Computed values

| Compound | Case | Functional | Remark | net Bader charge of the adsorbate [e] | Change in surface work function after adsorption [eV] | Upper end of the adsorbate's harmonic vibrational spectrum [cm⁻¹] |
|---|---|---|---|---|---|---|
| MoCl<sub>4</sub>(ads) on Al-precovered Mo(321) with an Al areal density of 5.4 × 10^14 cm⁻² | 1.11 nm² cell | rev-vdW-DF2 | it may split as it lands | -1.86 | 0.19 | 295 |
| O<sub>2</sub> adsorbed on the (211) surface of rhodium precovered with 1.7 hfac per nm² | 1.78 nm² cell, hfac: hexafluoroacetylacetonate | rev-vdW-DF2 | the layer has a lower arrangement that the search missed; the search may have missed a lower arrangement of the layer | -0.59 | 0.15 | 798 |